| crystal | space group | case | expt. | method | remark | result |
|---|---|---|---|---|---|---|
| ZnTe | P6422, hexagonal | at p = 2 GPa | ZnTe (phase not stated) at ambient pressure: band gap = 2.26 eV (300 K, direct; zincblende and wurtzite not distinguished) | PBEsol | - | calculated bandgap energy 0.63 eV |
| Fe6N | P-31m, trigonal | - | - | SevenNet-l3i5 (machine-learned potential) | - | lowest optical-branch frequency at the BZ center (negative for an imaginary mode) 110.8 cm^-1 |
| InAl2GaP3As | Pm | - | - | r2SCAN | - | lattice parameter a 6.535 Å; b-axis lattice constant 3.963 Å; lattice parameter c 6.869 Å; ρ 3.793 g cm⁻³; mean nearest-neighbour distance 2.395 Å; ∠(a, c) of the conventional cell 90.04 deg |
| In2TiSe3 | P21/m, monoclinic | - | - | vdW-DF2 | doubtful: it includes the strain energy of another functional's geometry | enthalpy of formation -0.76 eV/atom |
| Hf2SnS4Te2 | P3m1, trigonal | -2.4% (0001) biaxial strain, out-of-plane dimension fixed | - | revTPSS | - | near-Fermi-level density of states (DOS, window half-width ≈ 0.2 eV) 0.290 states/eV per atom |
| C3H7NO2 | P-1, triclinic | at p = 2 GPa | - | r2SCAN+D3(BJ)-ATM | - | average electron effective mass 2.90 m_0 |
| CV2 | P-3m1 | - | - | PBEsol | - | near-Fermi-level density of states (DOS, window half-width ≈ 0.2 eV) 0.542 states/eV per atom; mean Fermi velocity ⟨vF⟩ 2.150 10⁵ m/s |
| InGa4Al2Sb7 | R3m, rhombohedral | - | - | MACE-MPA-0 (machine-learned potential) | - | shear modulus (VRH average) 23.76 GPa; Young's modulus (Voigt–Reuss–Hill average) 61.21 GPa; elastic stiffness constant C11 85.75 GPa; elastic stiffness constant C12 31.81 GPa; elastic stiffness constant C13 26.28 GPa; elastic stiffness constant C33 93.12 GPa |
| Sc3AsSeS | Imm2, orthorhombic | -1% biaxial strain parallel to (001) | - | MS-B86bl | - | near-Fermi-level density of states (DOS, window half-width ≈ 0.2 eV) 0.441 states/eV per atom; ΔE vs. the undeformed cell 2.665 meV atom⁻¹; mean in-plane normal stress in the tension-positive convention -1.794 GPa |
| CsGdTe2 | P63/mmc | - | - | PBEsol+SOC | - | directionally averaged hole effective mass (harmonic mean) 0.321 m_0; highest spin magnetic moment among all atomic sites 6.722 μ_B; maximum on-site orbital magnetic moment (absolute value) 0.079 μ_B |
| Ag3NbO4 | I-42m, tetragonal | - | - | r2SCAN | - | calculated bandgap energy 0.72 eV |
| NbNiSi3 | Cmmm | +1.6% uniaxial strain along [001] | - | r2SCAN+rVV10 | - | mean atomic volume 14.3 Å³ per atom |
| Rb2AgNiF6 | Fm-3m, cubic | - | - | r2SCAN | - | lattice parameter a 8.410 Å; ρ 5.041 g cm⁻³; mean nearest-neighbour distance 2.180 Å |
| ScHfAu4 | C2/m, monoclinic | - | - | PBEsol | - | mean atomic volume 18.0 Å³ per atom |
| Sc2Ag2Cu2MgIn | P-4m2, tetragonal | at the lattice parameters of Sc2Ag2Cu2InGa | - | PBEsol | - | elastic stiffness constant C33 139.8 GPa; elastic stiffness constant C44 69.02 GPa; VRH Poisson's ratio 0.337; vL (polycrystal) 4.862 km/s; shear sound speed (polycrystalline) 2.412 km/s; Debye temperature from elastic constants 316.6 K |
| C10H8I2N2Pt | C2/c | - | - | PET-MAD-S 1.6+D3(BJ) (machine-learned potential) | without LO-TO splitting | highest Γ-point phonon frequency 3214 cm^-1 |
| TiNi2Zn3 | P4/mmm, tetragonal | - | - | HSE06 | - | near-Fermi-level density of states (DOS, window half-width ≈ 0.2 eV) 0.499 states/eV per atom |
| C2Cl16Si6 | P-1, triclinic | at p = 1.5 GPa | - | HSE06+D3 | doubtful | average electron effective mass 1.17 m_0 |
| TeAsI | C2, monoclinic | - | - | rev-vdW-DF2 | - | calculated bandgap energy 0.41 eV |
| MnMo5 | Cmmm, orthorhombic | - | - | PET-OMat-S (machine-learned potential) | not the ground state | enthalpy of formation 0.08 eV/atom |
| Pt4GeSe5 | R-3m, rhombohedral | - | - | PBEsol | - | enthalpy of formation -0.08 eV/atom |
| Mn2Ga2S5 | P-3m1, trigonal | in the ferromagnetic phase | - | vdW-DF-C09 | - | total magnetic moment per atom 1.05 μ_B/atom |
| LiAuH2S2 | Pm | at 12 GPa | - | PBEsol | - | average electron effective mass 0.35 m_0 |
| ordered Sc0.125Al0.75Ga0.125N | P3m1, trigonal | - | - | PBEsol | - | B0 190 GPa |
| Ba2LaTaO6 | R-3, rhombohedral | uniaxially strained by -0.75% along [1-100] | - | BEEF-vdW | - | mean atomic volume 16.6 Å³ per atom |
| TiVCSi | P-3m1, trigonal | uniaxial [0001] strain of -2.4%, laterally clamped | - | r2SCAN+rVV10 | - | near-Fermi-level density of states (DOS, window half-width ≈ 0.2 eV) 0.421 states/eV per atom; ΔE vs. the undeformed cell 8.190 meV atom⁻¹; σ (uniaxial, tension positive) -9.568 GPa |
| Sc2TiO | P63/mmc, hexagonal | - | - | r2SCAN | - | ρ 3.980 g cm⁻³; mean nearest-neighbour distance 2.450 Å; lattice parameter a 3.129 Å; lattice parameter c 15.13 Å; ⟨dNN⟩ (Ti site, 12-fold coordination) 3.079 Å |
| MgAl2GeO6 | R3 | - | - | HSE06 | doubtful | directionally averaged hole effective mass (harmonic mean) 2.025 m_0 |
| hexagonal Gd2O3 | P-3m1 | +1.5% biaxial strain in the (10-10) plane | - | optB86b-vdW+U+SOC | - | highest spin magnetic moment among all atomic sites 6.802 μ_B; maximum on-site orbital magnetic moment (absolute value) 0.008 μ_B |
| LaFe2Zn2C | P4/mmm, tetragonal | at the lattice parameters of LaRu2Zn2C | - | PBEsol+DMFT | - | largest paramagnetic-state d-shell local moment at long times 1.196 μ_B; max. d-shell μ_inst 2.085 μ_B; effective mass enhancement 2.336 |
| Hg2MgZn3S6 | Pm | - | - | r2SCAN | - | enthalpy of formation -0.80 eV/atom |
| Sr2Mg2ZnAu3In4 | Cm | - | - | SevenNet-l3i5 (machine-learned potential) | - | enthalpy of formation -0.47 eV/atom |